- HfO$_{2}$:Ti (12.5 cat%) in the monoclinic P21/c phase, +2% biaxial strain relative to the polar phase's (111) plane, lowest-energy orientation for this phase, one Hf$_{28}$Ti$_{4}$O$_{64}$ SQS cell: PBEsol (remark: not checked against measurements) shortest edge of the pseudocubic cell 4.891 Å, middle edge of the pseudocubic cell 5.073 Å, longest edge of the pseudocubic cell 5.265 Å
- monoclinic (P21/c) Hf0.75Zr0.25O2 with uncompensated vacancies on 1.56% of the O sites, stress-free, one quasi-random Hf24Zr8O63 cell: HSE06 (remark: not checked against measurements) shortest edge of the pseudocubic cell 5.133 Å, middle edge of the pseudocubic cell 5.180 Å, longest edge of the pseudocubic cell 5.303 Å